We ran ωB97X-D3(BJ) on gaseous Ru(O)H2⁺ (quartet, rearranged, cation of: dihydridooxoruthenium) and found that its net atomic charge of ruthenium in the Hirshfeld scheme is 0.96 e, its net atomic charge of oxygen in the Hirshfeld scheme is -0.22 e, its lowest net atomic charge on H from Hirshfeld population analysis is 0.01 e, its most positive H net atomic charge by Hirshfeld partitioning is 0.25 e, its Hirshfeld spin density on Ru is 2.61 and its Hirshfeld spin density on O is 0.37.

When the gas-phase reaction AlCl2(O2CH) → AlCl2 + O2CH is calculated with ωB97M-V//PBE0-D3(BJ) (remark: not checked against measurements), the bond strength as the dissociation enthalpy at T = 298 K is 577.5 kJ mol⁻¹, the Δ$_{r}$G (298 K, 1 bar) is 521 kJ mol⁻¹, the Δ$_{r}$G (500 K, 1 bar) is 482 kJ mol⁻¹ and the Δ$_{r}$G (700 K, 1 bar) is 444 kJ mol⁻¹.

When the third transition state in the aqueous cleavage of the Si-Si bond of SiH2(OH)-Si(GeH3)3 (a cluster model of SiGe) by F⁻ (3 further explicit waters, etchant at 1 mol/L, associative path; at this point: H transfer) is calculated with B3LYP-D4/C-PCM, the length of the Si–Si bond to the leaving group is 4.094 Å and the imaginary frequency (absolute value) is 1006 cm⁻¹.

When a recoiling As atom in GaAs (F-43m) (bonded to 4 Ga, 144-atom cell at 0 K, kicked along [-0.08 -1 -0.75], 33° from pointing at a bonded neighbour, on a line that passes 0.6 Å from the As atom 4.0 Å ahead) is calculated with r2SCAN molecular dynamics (remark: not checked against measurements; from the kinematics of one head-on collision with a free atom), the minimum hydrogen ion kinetic energy to reach the recoil threshold for any stable defect is 452 eV, the minimum helium ion kinetic energy to reach the recoil threshold for any stable defect is 123 eV, the minimum boron ion kinetic energy to reach the recoil threshold for any stable defect is 53.8 eV, the minimum fluorine ion kinetic energy to reach the recoil threshold for any stable defect is 36.7 eV, the minimum argon ion kinetic energy to reach the recoil threshold for any stable defect is 26.1 eV and the minimum arsenic ion kinetic energy to reach the recoil threshold for any stable defect is 23.7 eV.

We ran HSE06 on r2SCAN+rVV10 geometries on ML SnSe$_{2}$ atop polar ML CuInP$_{2}$Se$_{6}$ (√3×√3 on 1×1 cells, rotated by 30°, the polar layer strained to fit, the polar layer's dipole away from SnSe2, which lies on its side without the Cu) (remark: not checked against measurements) and found that its E$_{v}$(SnSe$_{2}$) − E$_{v}$(polar layer) is 0.045 eV, its E$_{VBM}$(SnSe$_{2}$) − E$_{vac}$(below the polar layer) is -6.122 eV, its CBO (SnSe$_{2}$ CBM minus polar-layer CBM) is -0.128 eV and its SnSe$_{2}$ conduction band edge position versus the vacuum level outside the polar layer's bottom surface is -4.615 eV.

We ran harmonic transition-state theory on RPBE//rev-vdW-DF2 on *NH$_{3}$ → *NH$_{2}$ + *H on Rh(111) predosed with chlorine to 7.0 atoms nm⁻² (1.01 nm² cell) and found that its log10(k$_{f}$/s⁻¹) at 200 °C is -7.3, its log10(k$_{f}$/s⁻¹) at 300 °C is -3.7, its log10(k$_{f}$/s⁻¹) at 400 °C is -1.2, its log10(k$_{rev}$/s⁻¹) at 300 °C, per site at unit coverages is 5.6 and its log10 of the reactive sticking probability at 300 °C, assuming no blocking by the layer is -16.6.

When wurtzite GaN alloyed with Mg and Ta at 25% and 12.5% of the cation sites, respectively (stress-free, one quasi-random Ga30Mg12Ta6N48 cell, lowest unconstrained path found for polarization reversal in 48 formula units) is calculated with PBEsol (remark: not checked against measurements), the ferroelectric switching barrier is 73.9 meV per formula unit.

When the reaction BH3(g) → BH2* + H* (dissociative adsorption; BH2 goes to the C atom and H to the Si atom) at an atom of a step's edge and a top atom bonded to it (bare Si and bare C) on stepped (000$\bar{1}$) surface of 4H-SiC (bilayer step height), all other surface sites capped by H (2.62 nm² cell) is calculated with transition-state theory on RPBE//r2SCAN+rVV10 (remark: r2SCAN+rVV10 missed its lab check on barriers), the log k (base 10, s⁻¹) referenced to the adsorbed state, T = 1100 °C is 12.3, the log k (base 10, s⁻¹) referenced to the adsorbed state, T = 1350 °C is 12.3 and the log k (base 10, s⁻¹) referenced to the adsorbed state, T = 1600 °C is 12.3.

When a free pair of neutral germanium and cadmium atoms (lowest electronic state found, spin-unrestricted) is calculated with scalar-relativistic r2SCAN, the S² expectation value at an internuclear distance of 0.3 Å is 2.01, the S² expectation value at an internuclear distance of 0.4 Å is 0.00, the S² expectation value at an internuclear distance of 0.45 Å is 0.00, the S² expectation value at an internuclear distance of 0.5 Å is 0.00, the S² expectation value at an internuclear distance of 0.6 Å is 0.00 and the S² expectation value at an internuclear distance of 0.7 Å is 0.00.

When polar orthorhombic (Pca21) HfO2 with In on 3.12% of the cation sites and Nb on 3.12% of the cation sites (stress-free, one quasi-random Hf30InNbO64 cell, lowest unconstrained path found for polarization reversal in 32 formula units) is calculated with r2SCAN (remark: not checked against measurements), the ferroelectric switching barrier is 64.1 meV per formula unit.

We ran LAK on skutterudite BaPt$_{4}$Ge$_{12}$ (r2SCAN structure) and found that its areal ballistic conductance for transport normal to the (001) plane is 0.386 ×10¹⁵ S/m², its areal ballistic conductance for transport normal to the (110) plane is 0.390 ×10¹⁵ S/m² and its areal ballistic conductance for transport normal to the (111) plane is 0.391 ×10¹⁵ S/m².

We ran ωB97M-V//ωB97X-D3(BJ) on the gas-phase fragmentation of the RuI anion to I⁻ and neutral Ru (remark: not checked against measurements; an atom's spin-orbit lowering may be too small) and found that its ΔE of dissociation at 0 K is 1.25 eV.

When cation-deficient wurtzite Zn$_{0.67}$Mg$_{0.33}$O with 2.08% of cation sites vacant to compensate Ce on 2.08% of cation sites (stress-free, one quasi-random Zn30Mg16CeO48 cell) is calculated with r2SCAN+rVV10, the density (ρ) is 4.798 g cm⁻³, the effective frequency of polar phonons polarized perpendicular to c is 382 cm⁻¹ and the effective polar phonon frequency along the c axis is 384 cm⁻¹.

When N lattice sites left vacant at random in tantalum nitride (TaN) (No. 187) (2.9 per 100 lattice sites, or 6% of the N sites) is calculated with PBEsol, the d$_{min}$(N–N) is 2.86 Å, the smallest separation between any nitrogen atom and its nearest tantalum neighbour is 2.19 Å and the d$_{min}$(Ta–Ta) is 2.85 Å.

When Pd2B (Pnnm) ((110) top surface, current along [001], single crystal with fully diffuse surfaces) is calculated with r2SCAN + a Boltzmann size-effect model (remark: not checked against measurements; its bulk resistivity comes from a calculation that missed its lab check), the 295 K resistivity of a 5 nm-thick film is 52.4 micro-ohm cm, the 295 K resistivity of a 10 nm-thick film is 37.5 micro-ohm cm and the 295 K resistivity of a 20 nm-thick film is 29.8 micro-ohm cm.

We ran r2SCAN on a Zn atom (neighbours O at 1.89, 1.96 and 2.06 Å; H at 1.63 Å; nearest metal Zn at 2.79 Å; 1.63 Å from the defect) at interstitial H (charge 0; as H on metal; nearest metals Zn at 1.6 Å, Zn at 1.8 Å, Zn at 2.4 Å, Zn at 3.2 Å and Zn at 3.3 Å) in amorphous In-Ga-Zn oxide (In:Ga:Zn = 5:1:6) (remark: a learned potential made the glass; the structure isn't a minimum in HSE06; the isotropic part lacks core polarization; this form is never the stable one in HSE06) and found that its isotropic ⁶⁷Zn hyperfine coupling constant is 27.5 MHz, its ⁶⁷Zn hyperfine principal value (smallest in magnitude) is 18.7 MHz, its ⁶⁷Zn hyperfine principal value (intermediate in magnitude) is 22.7 MHz and its largest-magnitude ⁶⁷Zn A-tensor principal component is 41.2 MHz.